formula & case & theory & remark & average bond distance of Zr to its bonded neighbors [angstrom] \\
\hline
wurtzite-structure Al$_{0.75}$Sc$_{0.25}$N with 6.25% cation-site occupancy by zirconium and 2.08% charge-compensating metal-site vacancies & (0001) film at +3% biaxial strain, one quasi-random Al32Sc12Zr3N48 cell & r²SCAN+rVV10 & - & 2.123 \\
tetragonal (P42/nmc) ZrO2 with Al on 6.25% of the cation sites and V on 6.25% of the cation sites & stress-free, one quasi-random Zr28Al2V2O64 cell & r²SCAN+rVV10 & the tetragonal cell is distorted, and is tetragonal only on average & 2.143 \\